crystal	symmetry	case	functional	electron effective mass [m_e]
triclinic C4H4Cl2	P-1	-	HSE06+D3	1.31
trigonal YGeTaO6	P312	-2% biaxial strain in the (0001) plane	HSE06 hybrid DFT	0.72